[MS2] PtPdB in Pmn2_1, 1/1 superlattice: calculated bandgap energy = 0.00 eV
[PET-OMAD-S (machine-learned potential)] ZnCsAs in P6_3/mmc: B_0 = 32 GPa
[PET-OMat-S (machine-learned potential)] ordered IrSn0.5Ge0.5 in P-3m1, 2/2 superlattice: B_0 = 163 GPa
[HISS] GeP, sheet, 180°-twisted bilayer, P-on-Ge stacking: ionization potential = 5.95 eV
[HISS+SOC] CuSF in C2/m: calculated bandgap energy = 0.00 eV
[PBEsol] Cs6TeSe5 in P31m: E_f = -0.94 eV per atom
[r2SCAN] Ca2PN3 in Cmc21: E_onset (α = 10 μm⁻¹) = 3.792 eV, reflectance at 589 nm = 14.03 %, refractive index at 589 nm = 2.198, extinction coefficient at 589 nm = 0.000, refractive index at 193 nm = 2.435, extinction coefficient at 193 nm = 1.009
[PBEsol] Ga4CoFe2 in I4/mmm: E_f = -0.20 eV per atom